DFT results

AgAu₄Mn(101) in P4/mmm, 12.5 Å slab by r²SCAN+rVV10 (remark: not the ground state; doubtful: it includes the strain energy of another functional's geometry) → surface energy σ 1.6 J/m2
Hf2WTiO8 in Cmm2, (100) surface, 10.0 Å film by r²SCAN (remark: doubtful) → surface energy σ 1.2 J/m2
Rh₃SiY₂(101̄0) in P6₃/mmc, 14.2 Å slab by r²SCAN+SOC (remark: doubtful: it includes the strain energy of another functional's geometry) → surface energy σ 1.8 J/m2
LiNi₂Si(110) in Fm3̄m, 3.9 Å slab by r²SCAN → surface energy σ 1.2 J/m2